Relaxed structures from a DFT study of Ge on As's site at the perfect screw dislocation in GaAs (F-43m)

They can include metastable forms and reference structures, such as a clean host or a free molecule. Learned potentials proposed many of the starting structures, and made any amorphous part.

The defect in the dipole's cell (As287Ga288Ge, charge +1), relaxed in r2SCAN:
576
Lattice="21.2493 -19.6576 2.0034 20.655 19.6576 -2.0062 0 0 16.0337" pbc="T T T"
Ga 30.108 10.238 -0.981
As 27.777 9.469 -0.758
Ga 13.838 6.886 -0.672
As 13.844 9.339 -0.742
As 25.459 6.2 -0.566
Ga 16.154 10.179 -0.595
Ga 23.12 10.266 -0.57
As 16.153 12.635 -0.56
Ga 25.43 13.56 -0.598
As 18.508 6.126 -0.502
Ga 20.815 6.97 -0.488
As 20.808 9.424 -0.53
As 23.114 12.721 -0.51
Ga 18.461 13.478 -0.474
Ga 18.535 3.674 -0.357
As 18.438 15.931 -0.329
Ga 20.739 16.785 -0.299
Ga 16.427 0.38 -0.041
Ga 40.729 0.402 0.024
As 20.664 19.234 -0.035
Ga 5.792 0.481 0.11
As 25.714 -3.648 0.404
Ga 14.124 -2.955 0.383
As 5.69 2.92 0.385
Ga 35.995 3.626 0.414
Ga 28.04 -2.829 0.482
As 33.685 2.755 0.569
Ga 8.005 3.692 0.622
As 11.855 -3.882 0.692
As 8.01 6.158 0.737
As 30.402 -6.949 0.848
Ga 11.814 -6.296 0.769
Ga 31.296 6.952 0.885
As 10.336 9.396 0.989
As 31.291 9.408 0.971
As 9.461 -6.967 1.114
Ga 10.33 6.934 1.068
Ga 32.711 -6.147 1.205
As 28.951 6.226 1.206
Ga 12.667 10.167 1.214
As 32.685 -3.66 1.283
As 12.727 2.782 1.333
Ga 28.883 3.794 1.259
Ga 26.612 10.285 1.286
As 15.017 6.088 1.377
Ga 24.29 7.008 1.45
As 17.324 9.379 1.426
As 24.293 9.46 1.419
As 26.616 12.744 1.359
Ga 14.98 13.452 1.428
Ga 7.043 -2.768 1.524
Ga 15.029 3.631 1.524
As 21.984 6.161 1.526
Ga 17.329 6.923 1.478
Ga 19.634 10.22 1.475
As 19.625 12.674 1.524
Ga 21.934 13.517 1.519
As 4.742 -3.64 1.58
Ga 35.015 -2.913 1.583
As 26.61 2.948 1.583
As 10.714 -0.57 1.66
As 19.705 2.852 1.684
Ga 22.001 3.709 1.667
As 21.901 15.968 1.675
As 34.858 -0.46 1.886
Ga 12.947 0.367 1.92
Ga 26.613 0.522 1.935
As 17.502 -0.454 2.028
As 24.369 -0.393 2.007
Ga 2.287 0.438 2
Ga 19.79 0.406 1.976
Ga 37.199 0.376 2.001
As 6.962 -0.334 2.093
As 20.01 -16.806 2.286
Ga 22.313 -15.953 2.304
As 22.205 -3.687 2.3
Ga 17.571 -2.905 2.279
Ga 24.509 -2.842 2.343
As 22.286 -13.499 2.443
As 19.926 -6.984 2.445
As 15.271 -3.753 2.405
As 37.169 2.819 2.373
Ga 4.536 3.728 2.406
Ga 17.636 -12.735 2.485
Ga 24.598 -12.665 2.519
As 17.625 -10.279 2.539
Ga 19.939 -9.441 2.492
Ga 15.281 -6.206 2.538
Ga 22.237 -6.144 2.453
As 15.318 -13.572 2.577
As 24.594 -10.206 2.551
As 26.909 -6.909 2.618
As 29.25 -3.631 2.647
Ga 10.613 -2.915 2.611
Ga 26.907 -9.368 2.686
As 9.177 3.01 2.723
Ga 32.54 3.633 2.697
Ga 12.968 -9.477 2.751
As 12.97 -7.029 2.769
Ga 29.242 -6.116 2.8
As 32.476 6.095 2.82
Ga 30.113 10.247 3.029
Ga 9.079 0.605 3.068
As 11.524 6.104 3.14
As 33.921 -7.038 3.198
Ga 8.29 -6.099 3.183
As 30.151 3.006 3.198
Ga 11.525 3.637 3.233
Ga 13.841 6.912 3.338
Ga 27.775 7.009 3.257
As 13.834 9.372 3.268
As 27.784 9.462 3.258
As 8.316 -3.63 3.359
Ga 31.551 -2.965 3.366
Ga 16.151 10.189 3.411
Ga 23.116 10.259 3.439
As 16.146 12.646 3.444
Ga 25.426 13.551 3.403
As 18.5 6.113 3.506
As 25.458 6.202 3.452
Ga 20.808 6.962 3.522
As 20.805 9.416 3.478
As 23.112 12.712 3.496
Ga 18.456 13.485 3.534
As 36.217 -3.748 3.56
Ga 3.547 -2.833 3.644
As 16.216 2.808 3.588
Ga 25.451 3.758 3.597
Ga 38.522 -2.902 3.691
As 23.165 2.891 3.695
Ga 18.523 3.659 3.653
As 18.429 15.94 3.679
Ga 20.731 16.792 3.712
As 38.453 -0.45 3.936
Ga 29.844 0.743 3.869
As 3.391 -0.395 3.985
As 20.953 -0.425 4.004
As 27.758 -0.393 4.001
Ga 16.264 0.37 3.972
Ga 23.223 0.444 3.977
Ga 40.749 0.404 3.994
As 20.644 19.241 3.983
As 13.938 -0.485 4.072
Ga 5.658 0.438 4.072
Ga 33.921 0.401 4.058
As 23.483 -16.772 4.284
Ga 18.83 -15.997 4.32
As 18.737 -3.728 4.298
Ga 21.035 -2.875 4.273
Ga 18.761 -6.182 4.443
As 25.682 -3.653 4.421
Ga 14.079 -2.928 4.39
As 5.712 2.905 4.394
Ga 36.004 3.642 4.443
As 18.803 -13.541 4.468
As 25.763 -13.476 4.529
Ga 21.116 -12.699 4.455
As 21.105 -10.242 4.499
Ga 23.42 -9.406 4.539
As 16.453 -7.023 4.528
As 23.407 -6.948 4.484
Ga 28.001 -2.857 4.539
As 31.716 -0.617 4.488
Ga 14.153 -12.763 4.63
Ga 16.459 -9.477 4.56
Ga 25.721 -6.117 4.581
As 33.691 2.801 4.633
Ga 28.076 -12.66 4.703
As 14.145 -10.313 4.705
As 28.077 -10.207 4.713
As 11.745 -3.664 4.678
Ga 7.999 3.829 4.682
Ga 11.76 -6.148 4.769
As 7.989 6.251 4.761
Ga 30.404 -9.435 4.943
As 30.413 -6.978 4.865
Ga 31.292 6.937 4.894
As 10.34 9.405 5.001
As 31.288 9.396 4.975
As 9.452 -6.949 5.13
Ga 10.335 6.947 5.075
Ga 32.769 -6.314 5.199
As 28.962 6.172 5.221
As 32.813 -3.891 5.289
Ga 12.668 10.171 5.253
Ga 26.601 10.289 5.289
As 12.721 2.731 5.371
Ga 28.925 3.721 5.353
As 15.012 6.069 5.381
As 17.321 9.375 5.429
As 24.287 9.457 5.429
As 26.6 12.74 5.368
Ga 14.987 13.441 5.449
Ga 7.062 -2.811 5.498
Ga 15.027 3.605 5.539
As 21.979 6.16 5.535
Ga 17.324 6.917 5.485
Ga 24.285 7.006 5.465
Ga 19.634 10.22 5.481
As 19.629 12.676 5.527
Ga 21.94 13.523 5.523
As 4.748 -3.655 5.58
Ga 35.088 -2.954 5.588
As 26.618 2.919 5.601
Ga 9.043 0.552 5.673
As 19.702 2.851 5.692
Ga 21.998 3.709 5.68
As 21.913 15.977 5.676
As 35.148 -0.501 5.93
As 17.498 -0.462 5.977
As 6.835 -0.391 6.023
As 24.363 -0.397 6.024
Ga 2.283 0.439 6.042
Ga 19.777 0.403 5.956
Ga 37.395 0.38 6.011
Ga 26.625 0.484 5.98
Ga 12.852 0.327 6.135
As 20.009 -16.807 6.288
Ga 22.312 -15.961 6.306
As 22.197 -3.691 6.317
Ga 17.56 -2.91 6.274
As 22.288 -13.506 6.449
As 15.262 -3.763 6.385
Ga 24.496 -2.841 6.37
As 37.202 2.813 6.38
Ga 4.533 3.727 6.387
Ga 17.636 -12.731 6.497
Ga 24.599 -12.668 6.528
Ga 19.938 -9.44 6.504
As 19.924 -6.985 6.459
Ga 15.277 -6.216 6.533
Ga 22.234 -6.146 6.467
As 15.32 -13.563 6.603
As 17.624 -10.276 6.553
As 24.588 -10.214 6.559
As 26.897 -6.941 6.623
As 29.232 -3.684 6.646
Ga 12.962 -9.483 6.726
Ga 26.907 -9.399 6.69
As 12.959 -7.029 6.716
As 9.172 2.865 6.656
Ga 29.222 -6.147 6.804
Ga 10.611 -3.017 6.824
Ga 32.436 3.645 6.772
As 32.463 6.106 6.841
As 31.687 -0.646 7.022
Ga 30.106 10.235 7.035
As 10.698 -0.592 7.084
As 11.508 6.096 7.144
Ga 8.268 -6.108 7.203
Ga 31.583 -3.077 7.203
Ga 11.48 3.635 7.208
Ga 27.764 7.021 7.244
As 27.775 9.466 7.25
As 33.92 -7.034 7.268
As 30.125 2.849 7.297
Ga 13.839 6.882 7.343
As 13.845 9.334 7.273
As 8.273 -3.652 7.399
Ga 16.155 10.176 7.421
Ga 23.117 10.269 7.447
Ga 25.427 13.564 7.415
As 18.506 6.125 7.515
As 25.457 6.189 7.455
Ga 20.812 6.971 7.531
As 20.806 9.425 7.487
As 16.155 12.631 7.456
As 23.112 12.724 7.507
Ga 18.463 13.476 7.542
As 36.226 -3.763 7.599
Ga 3.562 -2.823 7.644
As 16.238 2.814 7.605
Ga 25.464 3.739 7.618
Ga 38.525 -2.909 7.714
As 23.165 2.889 7.703
Ga 18.532 3.674 7.662
As 18.443 15.929 7.689
Ga 20.742 16.785 7.717
Ga 33.851 0.329 7.877
As 38.472 -0.461 8.004
As 3.489 -0.381 7.998
As 20.913 -0.422 8.012
As 27.775 -0.401 7.998
Ga 16.427 0.38 7.977
Ga 23.195 0.442 7.985
Ga 40.75 0.404 8.031
As 20.669 19.234 7.981
As 14.188 -0.506 8.059
Ga 5.792 0.481 8.126
As 23.477 -16.768 8.295
Ga 18.846 -15.987 8.331
As 18.717 -3.723 8.305
Ga 21.016 -2.871 8.281
Ga 29.983 0.55 8.342
As 25.691 -3.667 8.425
Ga 14.123 -2.956 8.4
As 5.689 2.92 8.401
Ga 35.99 3.613 8.438
As 18.812 -13.536 8.476
As 25.765 -13.476 8.541
Ga 21.122 -12.697 8.462
As 21.108 -10.243 8.507
Ga 23.421 -9.408 8.549
As 16.439 -7.016 8.538
As 23.408 -6.953 8.493
Ga 18.75 -6.178 8.452
Ga 28.001 -2.826 8.528
Ga 14.137 -12.745 8.646
Ga 16.449 -9.472 8.571
Ga 25.721 -6.123 8.587
As 33.679 2.736 8.606
Ga 8.005 3.69 8.639
Ga 28.073 -12.64 8.748
As 14.125 -10.284 8.715
As 28.077 -10.19 8.739
As 11.855 -3.884 8.709
Ga 11.813 -6.298 8.785
As 8.01 6.156 8.755
As 30.409 -6.963 8.874
Ga 31.287 6.963 8.908
Ga 30.411 -9.427 8.958
As 10.337 9.39 9.009
As 31.293 9.418 8.989
As 9.46 -6.97 9.129
Ga 10.33 6.93 9.086
Ga 32.726 -6.185 9.225
As 28.943 6.25 9.214
Ga 12.67 10.154 9.232
As 32.725 -3.709 9.323
Ga 28.949 3.826 9.282
Ga 26.608 10.295 9.293
As 12.726 2.782 9.351
As 15.016 6.089 9.396
As 17.322 9.38 9.445
As 24.292 9.463 9.433
As 26.615 12.751 9.37
Ga 14.984 13.443 9.448
Ga 7.041 -2.767 9.541
Ga 15.028 3.632 9.542
As 21.983 6.162 9.543
Ga 17.328 6.924 9.496
Ga 24.29 7.01 9.464
Ga 19.633 10.221 9.493
As 19.623 12.675 9.543
Ga 21.932 13.519 9.537
As 4.739 -3.636 9.596
Ga 35.052 -2.94 9.597
As 26.662 2.907 9.598
As 10.714 -0.569 9.677
As 19.703 2.853 9.704
Ga 21.999 3.709 9.687
As 21.899 15.97 9.696
As 34.949 -0.493 9.909
Ga 12.948 0.368 9.938
As 24.347 -0.397 10.022
Ga 2.29 0.438 10.017
Ga 19.783 0.407 10.005
Ga 26.617 0.441 9.955
Ga 37.26 0.374 10.009
As 17.497 -0.454 10.051
As 6.959 -0.333 10.11
As 20.015 -16.805 10.302
Ga 22.317 -15.952 10.32
As 22.193 -3.694 10.316
Ga 17.569 -2.905 10.299
As 15.27 -3.752 10.423
Ga 24.491 -2.84 10.361
As 37.182 2.815 10.389
Ga 4.537 3.728 10.423
As 22.287 -13.499 10.459
Ga 17.632 -12.741 10.503
Ga 24.598 -12.665 10.536
Ga 19.935 -9.445 10.509
As 19.921 -6.989 10.462
Ga 22.23 -6.148 10.47
As 15.315 -13.581 10.599
As 17.621 -10.284 10.556
As 24.594 -10.206 10.568
As 26.912 -6.911 10.633
Ga 15.281 -6.205 10.556
As 29.275 -3.63 10.645
Ga 10.614 -2.914 10.627
Ga 26.907 -9.368 10.704
As 9.176 3.01 10.741
Ga 32.487 3.654 10.74
Ga 12.969 -9.473 10.769
As 12.97 -7.026 10.786
Ga 29.241 -6.103 10.814
As 32.484 6.115 10.835
Ga 30.066 0.604 10.911
Ga 30.113 10.259 11.043
Ga 9.077 0.605 11.085
As 33.928 -7.057 11.222
Ga 8.289 -6.096 11.197
As 30.137 3.017 11.235
As 11.523 6.104 11.159
Ga 11.524 3.637 11.251
Ga 27.764 7.046 11.252
As 13.833 9.372 11.292
As 27.779 9.49 11.266
As 8.316 -3.628 11.374
Ga 31.593 -2.928 11.361
Ga 13.841 6.912 11.359
Ga 16.15 10.19 11.432
Ga 25.426 13.55 11.42
As 18.5 6.115 11.524
As 25.461 6.2 11.457
Ga 20.809 6.964 11.538
As 20.805 9.418 11.495
Ga 23.117 10.261 11.455
As 16.143 12.646 11.469
As 23.112 12.713 11.513
As 36.226 -3.761 11.589
As 16.215 2.81 11.606
Ga 25.471 3.748 11.57
Ga 18.453 13.486 11.555
Ga 38.526 -2.908 11.711
Ga 3.545 -2.833 11.662
As 23.176 2.894 11.706
Ga 18.522 3.661 11.67
As 18.424 15.94 11.705
Ga 20.726 16.792 11.734
As 27.943 -0.328 11.936
As 38.471 -0.456 11.961
As 3.388 -0.395 12.006
As 20.961 -0.422 12.027
Ga 16.262 0.372 11.993
Ga 23.234 0.448 11.995
Ga 33.946 0.351 12.037
Ga 40.76 0.402 12.014
As 20.638 19.24 12.011
As 13.937 -0.483 12.091
Ga 5.656 0.438 12.091
As 31.728 -0.593 12.242
As 23.484 -16.772 12.301
Ga 18.837 -15.995 12.337
As 18.74 -3.725 12.317
Ga 21.038 -2.872 12.291
As 25.697 -3.641 12.418
Ga 14.08 -2.926 12.408
As 5.711 2.905 12.411
As 18.806 -13.54 12.485
As 25.763 -13.476 12.547
Ga 21.119 -12.697 12.472
As 21.107 -10.24 12.515
As 16.456 -7.019 12.545
As 23.411 -6.943 12.498
Ga 18.764 -6.179 12.461
Ga 28.001 -2.776 12.485
Ga 36.006 3.639 12.458
Ga 14.156 -12.754 12.648
Ga 16.463 -9.472 12.578
Ga 23.421 -9.402 12.555
Ga 25.725 -6.104 12.59
As 33.704 2.777 12.619
Ga 28.076 -12.66 12.72
As 14.15 -10.304 12.722
As 28.076 -10.208 12.729
As 11.746 -3.66 12.695
Ga 7.999 3.83 12.699
Ga 11.762 -6.142 12.786
As 7.988 6.252 12.778
As 30.411 -6.975 12.878
Ga 31.294 6.964 12.898
Ga 30.401 -9.43 12.959
As 10.338 9.411 13.017
As 31.293 9.418 12.989
As 9.453 -6.939 13.146
Ga 10.333 6.952 13.092
Ga 32.767 -6.312 13.213
As 28.951 6.241 13.214
As 32.805 -3.906 13.294
Ga 28.915 3.81 13.259
Ga 12.665 10.18 13.275
Ga 26.602 10.291 13.309
As 12.72 2.732 13.389
As 15.012 6.07 13.4
As 17.322 9.376 13.449
As 24.289 9.457 13.443
As 26.601 12.741 13.388
Ga 7.062 -2.811 13.515
Ga 17.324 6.918 13.503
Ga 24.289 7.006 13.469
Ga 19.634 10.22 13.499
As 19.629 12.676 13.546
Ga 14.977 13.45 13.472
Ga 21.94 13.522 13.542
As 4.748 -3.656 13.598
Ga 35.068 -2.956 13.603
As 26.638 2.945 13.591
Ga 15.026 3.607 13.558
As 21.982 6.162 13.55
Ga 9.042 0.553 13.691
As 19.705 2.853 13.707
Ga 22.001 3.71 13.684
As 21.912 15.976 13.695
Ga 26.716 0.502 13.884
As 17.503 -0.459 13.996
As 35.143 -0.506 13.952
As 6.834 -0.391 14.041
As 24.434 -0.381 14.019
Ga 19.784 0.405 13.976
Ga 37.384 0.37 14.027
Ga 2.279 0.438 14.065
Ga 12.85 0.328 14.153
As 20.012 -16.808 14.306
Ga 22.314 -15.961 14.324
As 22.216 -3.679 14.331
Ga 17.564 -2.906 14.292
As 15.266 -3.758 14.403
Ga 24.522 -2.829 14.37
As 37.202 2.81 14.394
Ga 4.533 3.727 14.405
As 22.288 -13.506 14.466
Ga 17.64 -12.728 14.514
Ga 24.598 -12.668 14.545
Ga 19.943 -9.435 14.521
As 19.932 -6.978 14.476
Ga 15.282 -6.21 14.55
Ga 22.244 -6.137 14.481
As 15.325 -13.562 14.616
As 17.629 -10.272 14.57
As 24.587 -10.214 14.575
As 26.893 -6.942 14.632
As 29.219 -3.679 14.609
Ga 12.968 -9.471 14.74
Ga 26.903 -9.398 14.705
As 12.963 -7.02 14.732
As 9.171 2.866 14.672
Ga 32.502 3.668 14.73
Ga 29.209 -6.133 14.807
Ga 10.612 -3.015 14.842
Ge 31.698 -0.632 14.77
As 32.47 6.125 14.84
As 10.697 -0.591 15.102
Ga 8.269 -6.106 15.221
Ga 31.547 -3.005 15.157
As 30.108 3.046 15.239
Ga 11.479 3.637 15.225
As 11.508 6.099 15.16
As 33.911 -7.025 15.29
Ga 29.819 0.675 15.344
Ga 27.769 7.024 15.264
As 8.274 -3.651 15.416
As 36.205 -3.754 15.624
As 16.24 2.815 15.621
Ga 25.453 3.753 15.588
Ga 38.506 -2.907 15.737
Ga 3.562 -2.825 15.663
As 23.165 2.892 15.711
Ga 33.729 0.338 15.853
As 38.445 -0.459 16.035
As 3.489 -0.382 16.018
As 20.944 -0.416 16.022
Ga 23.237 0.445 15.98
As 14.188 -0.505 16.076
As 27.794 -0.373 16.052
As 23.476 -16.769 16.314
Ga 18.844 -15.987 16.347
As 18.729 -3.717 16.321
Ga 21.03 -2.866 16.294
As 18.814 -13.535 16.492
Ga 21.124 -12.695 16.478
As 21.112 -10.239 16.524
As 23.416 -6.943 16.509
Ga 18.757 -6.173 16.468
As 25.765 -13.475 16.558
Ga 16.455 -9.465 16.587
Ga 23.425 -9.402 16.565
As 16.445 -7.009 16.554
Ga 25.732 -6.112 16.598
Ga 14.147 -12.732 16.655
As 14.131 -10.273 16.729
Ga 28.072 -12.637 16.764
As 28.076 -10.186 16.754
Ga 30.409 -9.416 16.973
